Calculated properties

K3TlCu2F9 (C2) by r2SCAN+U -> E_form -2.35 eV/atom
La2Pd4ZnSn3 (P-4m2) by r2SCAN -> interband part of Im ε(ω) at a photon energy of 0.5 eV 92, interband part of Im ε(ω) at a photon energy of 0.75 eV 36, interband part of Im ε(ω) at a photon energy of 1 eV 22, interband part of Im ε(ω) at a photon energy of 1.25 eV 18, interband part of Im ε(ω) at a photon energy of 1.5 eV 14, interband part of Im ε(ω) at a photon energy of 2 eV 13
LiBa2Fe2N3 (C2/c) by r2SCAN -> maximum spin moment within an atomic sphere 2.48 μ_B, energy change from the most favourable altermagnetic order to the most favourable competing order -333 meV per magnetic atom
K2AgMgBr5 (Cmc21) by r2SCAN+rVV10 -> m_h* (∥ a) 2.5 m₀, m_h* along c 7.2 m₀, hole eff. mass (b direction) 17 m₀